[r2SCAN] CrB-type ScGa: average QTAIM charge of Sc = 1.50 e, average QTAIM charge of Ga = -1.50 e
[r2SCAN] Zr2PdH2 in I4/mmm: average QTAIM charge of Zr = 1.54 e, average QTAIM charge of Pd = -1.59 e, average QTAIM charge of H = -0.74 e
[r2SCAN+rVV10] orthorhombic CeYbCuTe₃ in No. 63: average QTAIM charge of Ce = 1.63 e, average QTAIM charge of Yb = 1.49 e, average QTAIM charge of Cu = 0.12 e, average QTAIM charge of Te = -1.08 e
[r2SCAN] cubic NbWMoCr in No. 216: average QTAIM charge of Nb = 0.71 e, average QTAIM charge of W = -0.46 e, average QTAIM charge of Mo = -0.34 e, average QTAIM charge of Cr = 0.10 e
[r2SCAN] RbPdU2S4 in Cmcm: average QTAIM charge of Rb = 0.81 e, average QTAIM charge of Pd = -0.05 e, average QTAIM charge of U = 1.95 e, average QTAIM charge of S = -1.16 e
[r2SCAN] cubic In₃Si₂₃ in No. 223: average QTAIM charge of In = 0.48 e, average QTAIM charge of Si = -0.06 e
[r2SCAN] tetragonal Ti₂V₂Al in No. 139: average QTAIM charge of Ti = 0.79 e, average QTAIM charge of V = -0.29 e, average QTAIM charge of Al = -1.00 e
[r2SCAN] hexagonal Y₃Pd₂Zn₃ in No. 189: average QTAIM charge of Y = 1.63 e, average QTAIM charge of Pd = -1.53 e, average QTAIM charge of Zn = -0.61 e
[r2SCAN] orthorhombic YMnSi₂ in No. 62: average QTAIM charge of Y = 1.64 e, average QTAIM charge of Mn = 0.30 e, average QTAIM charge of Si = -0.97 e
[r2SCAN+rVV10] tetragonal C₇H₉N in No. 78: average QTAIM charge of C = 0.01 e, average QTAIM charge of H = 0.12 e, average QTAIM charge of N = -1.15 e
[r2SCAN] TiNbNi in Fmmm: average QTAIM charge of Ti = 1.17 e, average QTAIM charge of Nb = 0.18 e, average QTAIM charge of Ni = -1.35 e
[r2SCAN] monoclinic Ba₂Mg(PO₄)₂ in No. 14: average QTAIM charge of Ba = 1.68 e, average QTAIM charge of Mg = 1.78 e, average QTAIM charge of P = 3.86 e, average QTAIM charge of O = -1.61 e